First-principles data

Compound; Case; Method; Remark; ¹⁷O C_Q [MHz]
a-InGaZnO4 at a low density of 4.75 g/cm³; "O atom (bonded to 2 In and 1 Ga; 3.64 Å from the defect) at an O vacancy holding one H (charge +1; as H on metal; the missing O was bonded to 3 In; nearest metals In at 2.2 Å, In at 2.2 Å, In at 3.0 Å, Zn at 3.2 Å and In at 3.7 Å)"; LAK on r2SCAN geometries; "such values missed their lab check; a learned potential made the glass; the sign means little, as η is near 1"; -3.53